DFT results

the reaction SiBr* → Br* + Si* on W(110) | harmonic transition-state theory on rev-vdW-DF2 (remark: this method missed its lab check on barriers; the saddle is mainly another motion than the bond's breaking) | log10 of the forward rate constant in s⁻¹ (200 °C): 9.3 | log10 of the forward rate constant in s⁻¹ (300 °C): 9.8 | log10 of the forward rate constant in s⁻¹ (400 °C): 10.1 | log10 of the backward rate constant in s⁻¹ (300 °C, per site at unit coverages): 2.4
sphalerite-structure GaN:(Ca,Ge) with 8.33 at.% Ca and 8.33 at.% Ge relative to all cations, fully relaxed Ga<sub>40</sub>Ca<sub>4</sub>Ge<sub>4</sub>N<sub>48</sub> supercell, one special quasi-random structure | DFT (PBEsol) (remark: not checked against measurements) | energy relative to the wurtzite phase: 3.0 meV per formula unit
the gas-phase reaction Hf(CH3O)(MeCp)2(CH3) + B(OH)(OSiH3)2 → Hf(OB(OSiH3)2)(MeCp)2(CH3) + CH3OH, second reactant: a molecular model of boron's hydroxyl; surface modeled: silica | ωB97X-D3(BJ) | activation entropy at 298 K and 1 bar (from separated reactants, singlet path): -216.5 J/(mol K) | zero-point contribution to the activation enthalpy (from separated reactants, singlet path): -1.8 kJ/mol
bare Ru(0001) versus hydroxylated monoclinic ZrO2(-111), with 4.5 bridging OH per nm², initial uptake of bis(ethylcyclopentadienyl)ruthenium after the inhibitor trimethoxy(propyl)silane (100 Pa; a layer with a one-molecule gap in each cell wherever it stays), precursor at 10 Pa | transition-state theory on rev-vdW-DF2//r2SCAN+rVV10 (no better than guessing on published processes) (remark: this method missed its lab check on sticking probabilities; first steps on ideal surfaces, not a film's selectivity; this approach missed its lab check on selectivity; uptake on ZrO2 may be too low) | log10 of the uptake rate on Ru(0001) over that on ZrO2 (150 °C): 30.3 | log10 of the uptake rate on Ru(0001) over that on ZrO2 (250 °C): 25.7 | log10 of the uptake rate on Ru(0001) over that on ZrO2 (350 °C): 22.5
diamond cubic silicon, Ir<sub>Si</sub>, neutral charge state with 1 unpaired electron | HSE06 (partly with r2SCAN force constants) + T-matrix and Boltzmann transport (remark: the same calculation in r2SCAN missed its lab check; leaves out scattering by the defect's spin or reorientation; rough, as it's largely extrapolated to long waves; rough, as its electronic state depends on the k-points) | lattice thermal conductivity at 300 K (1e21 defects/cm³): 11.5 W/(m K)
a-In-Ga-O (cation ratio In:Ga = 2:1), O atom (bonded to 2 In and 1 Ga; 2.21 Å from the defect) at an O vacancy (charge 0; the missing O was bonded to 2 In and 1 Ga; nearest metals In at 1.5 Å, In at 1.8 Å, Ga at 1.9 Å, Ga at 3.5 Å and In at 3.6 Å) | HSE06 on r2SCAN geometries (remark: such values missed their lab check; a learned potential made the glass) | quadrupole coupling C_Q of ¹⁷O: -3.65 MHz
surface-fluorinated monoclinic ZrO<sub>2</sub>(-111) (F coverage: 18.0 atoms/nm²), reaction Zr* + 4 F* + 3 Si(CH3)3(OCH3)(g) → Zr vacancy + ZrF(OCH3)3(g) + 3 SiF(CH3)3(g) at a top Zr atom (originally bonded to already come out onto the surface, 6.4 Å from its site, and has 6 F), after surface restructuring, in a cell of 1.33 nm² | HSE06-D3(BJ)//r2SCAN+rVV10 (remark: r2SCAN+rVV10 missed its lab check on which materials etch; the surface has many rebuilt forms, and lower ones may exist; the surface is metastable, as it has a lower form) | overall reaction energy per atom removed: 2.14 eV
the aqueous cleavage of the Sn-O bond of Sn(CH3)(OH)2-OSn(OH)2CH3 (a cluster model of a tin-oxo resist) by H2PO4⁻, 3 further explicit waters, etchant at 1 mol/L, a path on which the metal first binds the new group | ωB97M-V/C-PCM//B3LYP-D4 (remark: this method missed its lab check; the metal has fewer neighbors than in many solids, so may react far more easily than its film; the metal may hold too few waters; ωB97M-V's barriers on metals are below measured ones; forms with a further bridge, which can be much lower, were left out) | Gibbs energy barrier at 25 °C (largest rise from the reactants or any minimum reached first): 41.6 kJ/mol | log10 of the Eyring rate per bond in s⁻¹ (25 °C, 1 mol/L of etchant): 5.5
lanthanum-doped Al<sub>0.83</sub>Sc<sub>0.17</sub>N, hexagonal BN-like polymorph with planarity enforced, 12.5% cation-site doping, fully relaxed Al<sub>34</sub>Sc<sub>8</sub>La<sub>6</sub>N<sub>48</sub> supercell, one special quasi-random structure | r2SCAN+rVV10 | mean Bader charge of Al: 2.50 e | mean Bader charge of La: 1.78 e | mean Bader charge of Sc: 1.88 e | mean Bader charge of N: -2.30 e
Ru(0001) (clean), band of the antisymmetric deformation of CH3 bonded to Ru and Si (the lower in wavenumber of 2 such; 2 modes per cell) at the reacting site before the step Cl* + SiMe3* → SiMe3Cl (earlier: SiMe3Cl dissociates at its bond to Cl), in-plane cell area of 1.0 nm² | rev-vdW-DF2 (remark: not checked against measurements) | infrared intensity (per cell, field normal to the surface): 3.0 km/mol
a-In–Ga–Zn–O with cation ratio In:Ga:Zn = 1:1:2, O atom (bonded to 2 Ga and 1 Zn; 2.93 Å from the defect) at an O vacancy (charge 0; the missing O was bonded to 2 Ga and 1 Zn; nearest metals Ga at 1.6 Å, Ga at 1.6 Å, Zn at 2.4 Å, Zn at 3.2 Å and Zn at 3.6 Å) | r2SCAN meta-GGA (remark: not checked against measurements; a learned potential made the glass; with the core hole its sign may differ) | initial-state O 1s binding-energy shift (relative to its element's mean in the defect-free film): -0.06 eV | initial-state O 1s binding-energy shift (relative to the same atom without the defect): -0.09 eV
ZrO<sub>2</sub> (amorphous), reaction Zr-O + H2 → Zr-H + H-O of one molecule with one Zr-O bond, one bond chosen as representative, 2.12 Å long, coordination 7 O at the attacked Zr and 3 Zr at the leaving O, angles to the bond at that O 107° and 108° | r2SCAN+rVV10 (remark: a learned potential made the glass) | zero-point correction to the energy of the molecule beside the bond before it reacts (relative to the free gas and the empty glass): 0.20 eV
rock-salt TiC (Fm-3m), S on Ti's site | DFT (PBEsol) (remark: not checked against measurements) | relaxation volume: 2.0 Å³ | slope of the formation energy with tensile biaxial strain in the (001) plane: -52 meV/% | slope of the formation energy with tensile strain under uniaxial stress along [100]: -21 meV/%
C diffusion along the Σ3(111)[1-10] symmetric tilt GB in bcc Nb | r2SCAN meta-GGA (remark: this method missed its lab check; a lower structure of the clean boundary exists) | energy of the substitutional C above the most stable state of C there: 0.24 eV | energy of the interstitial C above the most stable state of C there: 0.00 eV
a-InGaZnO<sub>4</sub> at a low density of 5.53 g/cm³, Zn atom (neighbours O at 1.84, 1.93 and 1.95 Å; nearest metal In at 3.05 Å; 2.24 Å from the defect) at an O vacancy (charge +2; the missing O was bonded to 2 In, 1 Ga and 1 Zn; nearest metals Zn at 2.2 Å, In at 2.5 Å, In at 2.6 Å, Ga at 3.0 Å and Ga at 3.3 Å) | HSE06 ΔSCF on r2SCAN geometries (remark: not checked against measurements; a learned potential made the glass; includes a lasting rearrangement of the glass; without the cell's charged background, about 0.2 eV higher per unit of positive charge) | core-level Zn 2p binding-energy shift (relative to its element's mean in the defect-free film): 1.06 eV
monolayer H-MoTe2 on a polar monolayer of CuInP2S6, √3×√3 on 1×1 cells, rotated by 30°, the polar layer strained to fit, the polar layer's dipole towards H-MoTe2, which lies on its side with the Cu | r2SCAN+rVV10 (remark: not checked against measurements) | interlayer binding energy: 20.10 meV/Å² | interlayer spacing between the facing atomic planes: 3.370 Å | electrostatic potential step (vacuum above minus below): 0.603 V | electron transfer from the polar layer to H-MoTe2: -2.05 ×10¹² cm⁻²
RP-phase Sr<sub>5</sub>Ti<sub>4</sub>O<sub>13</sub>, (001) film at +2% biaxial strain, space group Cmc21 | r2SCAN+rVV10 (remark: not checked against measurements) | strain energy relative to the stress-free cell: 178.6 meV per formula unit | mean in-plane stress (positive if tensile): 4.6 GPa
antimony-doped Si<sub>3</sub>Ge (P-4m2) containing 3.8×10²⁰ cm⁻³ of substitutional Sb_Ge (3.12% of that sublattice), ordered alloy, neutral dopants in a periodic supercell, undoped r2SCAN lattice parameters, without SOC | TASK on r2SCAN geometries (remark: not checked against measurements) | shift of the valence band edge on doping (aligned at the host's cores): -0.023 eV | spectral weight kept by the valence band edge: 100 % | share of the valence band edge on Sb: 1.2 % | shift of the conduction band edge on doping (aligned at the host's cores): -0.091 eV | spectral weight kept by the conduction band edge: 97 % | share of the conduction band edge on Sb: 4.0 %
a-Al<sub>2</sub>O<sub>3</sub> with a surface OH coverage of 7.2 per nm², reaction [C6H6N]* + Mo(CO)6 → [C6H6N]Mo(CO)5* + CO at a full inhibitor layer of aniline (bound by aniline + OH* → C6H6N* + H2O; 4.5 per nm²), less one molecule per cell,, A = 1.11 nm² per cell | rev-vdW-DF2//r2SCAN+rVV10 (remark: not checked against measurements; one patch of a glass that a learned potential made; the slab has a lower form) | transition-state energy (relative to the separated reactants): 1.44 eV | activation barrier (from the adsorbed state): 1.86 eV | reaction energy (from the separated reactants to the adsorbed products): 0.76 eV | reaction energy (from the separated reactants to the separated products): 0.76 eV
pristine TiN(100), reaction ethanedithiol → C2H5S2* + H* (by S-H scission, with the H going to the surface's N; ethanedithiol = 1,2-ethanedithiol), A = 1.16 nm² per cell | rev-vdW-DF2//r2SCAN+rVV10 (remark: r2SCAN+rVV10 missed its lab check on barriers) | transition-state energy (relative to the separated reactants): -0.91 eV
β-Si<sub>3</sub>N<sub>4</sub>(0001) termination carrying 6.0 NH<sub>2</sub> + 6.0 NH per nm², N atom (in C6H16HfN2; bonded to 2 C and Hf; one of 2 alike) of the adsorbed product of the step N-H* + N-Hf(NEtMe)3* → (N)2Hf(NEtMe)2* + HNEtMe (earlier: Hf(NEtMe)4 binds at N-H and loses NEtMe as HNEtMe), 0.67 nm⁻² coverage | PBEsol ΔSCF on r2SCAN+rVV10 geometries (remark: not checked against measurements; the product may have lower forms) | core-level N 1s binding-energy shift (relative to N bonded to 2 C and Hf in gaseous Hf(NEtMe)4): -1.29 eV
gas-phase reaction HN(CH3)2 + cyclo[CH2SiH2CH2SiH2] → CH3N(CH3)SiH2CH2SiH2CH3, second reactant: a molecular model of a carbosilane ring of two Si; surface modeled: a low-k organosilicate | ωB97M-V//ωB97X-D3(BJ) (remark: not checked against measurements) | activation enthalpy at 298 K (from separated reactants, singlet path): 94.9 kJ/mol
the gas-phase reaction HfI4 → HfI3 + I | r2SCAN-D4//PBE0-D3(BJ) (remark: not checked against measurements) | reaction enthalpy at 298 K: 349.9 kJ/mol
pristine RuAl(110), C atom (bonded to 3 H and O) of intact adsorbed MeOH, 1.00 nm⁻² coverage | PBEsol ΔSCF on r2SCAN+rVV10 geometries (remark: not checked against measurements) | core-level C 1s binding-energy shift (relative to C bonded to 3 H and O in gaseous MeOH, after adding the adsorbate-free surface's work function): -1.24 eV